First-principles data

crystal; symmetry; system; method; result
tetragonal NpSi3; P4/mmm; Ti_Np defect, 1 of 8 replaced; optB88-vdW; "density of states within about 0.4 eV of the Fermi level 1.069 states/eV per atom; spin polarisation near the Fermi level 9.45 %; net spin moment of the cell 2.916 μB; largest spin moment on one atom 2.589 μB"
orthorhombic K3Na2I5; Immm; S_I defect (next to 4 K and 2 Na), 1 of 15 replaced; HISS; "calculated widest gap near the Fermi level 2.596 eV; calculated gap between filled and empty levels 2.487 eV; net spin moment of the cell 1 μB; largest spin moment on one atom 0.821 μB"